Calculated properties

crystal & symmetry & case & method & result & measured \\
\hline
2H-Ge & - & sheared by +4.5% between the [0001] and [11-20] axes & HSE06 hybrid DFT & computed direct band gap 0.212 eV & - \\
RbKTl2Cu4Te4 & C2/m & - & HISS & computed direct band gap 1.526 eV; harmonic average of the effective mass of holes over crystal directions 0.412 m_e & - \\
In2GaAlP3Sb & Cm & +2% biaxial strain in (001), no Poisson relaxation & r2SCAN meta-GGA & computed direct band gap 0.569 eV & - \\
zinc-blende ZnTe & - & under biaxial strain of -0.5% in the (001) plane & HSE06 hybrid DFT & computed direct band gap 2.260 eV & unstrained ZnTe (F-43m): band gap 2.26 eV (298 K) \\
Ba2InO3F & P4/nmm & under biaxial strain of -1% in the (001) plane & GW (G0W0@HSE06) & computed direct band gap 5.204 eV & - \\
pseudocubic Si3P4 & P-43m & under biaxial strain of -1.5% in the (110) plane & r2SCAN meta-GGA & computed direct band gap 0.532 eV & - \\
Ag4Zn2Si2Se3S5 & P1 & +4.5% uniaxial strain along [100], other dimensions held & r2SCAN0 & computed direct band gap 3.386 eV & - \\
Mg2PbS3 & P-3m1 & -1% biaxial strain in the (0001) plane & HSE06 hybrid DFT & computed direct band gap 2.772 eV & - \\